Computed values

1. Ta₇Cr [R3̄m]: DFT (LDA) DOS near EF (about ±0.2 eV) 1.242 states/eV per atom
2. Co₃Ni [Pmmn]: hybrid DFT (HSE06) DOS near EF (about ±0.2 eV) 0.371 states/eV per atom, spin polarization near the Fermi level -49.09 %, largest atomic spin magnetic moment 2.061 μB
3. L12 trinickel silicide: r2SCAN+SOC DOS near EF (about ±0.2 eV) 0.553 states/eV per atom
4. Hf₂OF₅ [Immm]: PBEsol+U DOS near EF (about ±0.2 eV) 0.372 states/eV per atom